Computed values

Formula  Case  Theory  Remark  Result
bare Mo(110)  C atom (bonded to H, O and C, and to Mo of the surface) of intact adsorbed benzaldehyde, coverage 0.89 per nm²  RPBE ΔSCF on r2SCAN+rVV10 geometries  not checked against measurements  core-level C 1s binding-energy shift (relative to C bonded to H, O and C in gaseous benzaldehyde, after adding the adsorbate-free surface's work function) -2.65 eV
SiO2/Si(001) stack  Si dangling bond (backed by three O) (charge +1; 3.4 Å into the amorphous SiO2 from the interface; nearest its centre are Si at 0.0 Å, O at 1.6 Å and O at 1.6 Å) in a stack  PBEsol on HSE06 geometries  atoms' shifts narrowly missed their lab check; one small model of the interface  initial-state Si 2p BE with the defect minus that without it, for one atom 0.0 Å from the defect center 2.33 eV; change in O 1s binding energy on introducing the defect (initial-state model, 2-atom average for the lower-valued of 2 kinds of site 1.6 Å from the defect centre) 1.50 eV; defect-induced initial-state O 1s binding-energy shift for one atom 1.6 Å from the defect center (higher-valued of 2 site types at that distance) 1.61 eV; initial-state O 1s BE with the defect minus that without it, for one atom 1.8 Å from the defect center 2.97 eV; initial-state Si 2p BE with the defect minus that without it, for one atom 2.5 Å from the defect center 1.80 eV; initial-state Si 2p BE with the defect minus that without it, for one atom 3.0 Å from the defect center 0.83 eV